Computed values

Compound; Symmetry; Theory; Formation enthalpy [eV atom⁻¹]
niobium indium carbide; R-3m, rhombohedral; RPA@r2SCAN; -0.5